| Compound | Space group | Case | Theory | Ground-state partial charge on nitrogen from Bader analysis [e] | Δq_Bader(N) relative to the pristine bulk [e] |
|---|---|---|---|---|---|
| beta-Si3N4 | P63/m, No. 176 | Ge-C pair (Ge_Si–C_Si), charge 0, atom: N with 1 C at 1.50 Å, 1 Si at 1.76 Å and 1 Ge at 1.84 Å, 1.5 Å from the defect | DFT (r2SCAN) | -1.61 | 0.72 |